crystal; case; theory; remark; closest bonding distance of adsorbate O to surface Ta [Å]
H2O on the clean Ta-terminated (0001) surface of θ-TaN; 1.12 intact molecules per nm²; rev-vdW-DF2; "the surface is metastable, as it has a lower form; at best metastable, as a reacted form is lower in r2SCAN+rVV10"; 2.26